Calculated properties

Q: What does r2SCAN+U+rVV10 give for orthorhombic BiO5Ti2 (Pbam)?
A: The volume is 12.4 Å³ per atom.